Formula; Symmetry; experimental value; Theory; Bulk modulus [GPa]
orthorhombic O8 Sn1 Ti3; Pmma, orthorhombic; -; r2SCAN+U; 189
triclinic B1 Cs1 K2 S5 Sn1; P-1, triclinic; -; r2SCAN+rVV10; 18
cubic Ba1 K1 O6 Sc1 W1; F-43m, cubic; -; r2SCAN; 160
triclinic As7 Cs7 S15 Si1; P1, triclinic; -; r2SCAN+rVV10; 13
AgAl2F7; P-1; -; r2SCAN; 69
rhombohedral Bi1 Sb3 Te6; R3m, rhombohedral; Bi0.5Sb1.5Te3 (alloy, R-3m): bulk modulus 43.7 GPa (initial sample before powdering, 4 mass% excess Te, ultrasonic); r2SCAN+D4; 28
Mn2Ti2F15; P21; -; r2SCAN+U+rVV10; 15
monoclinic Al7 Ti3; C2/m, monoclinic; -; r2SCAN; 117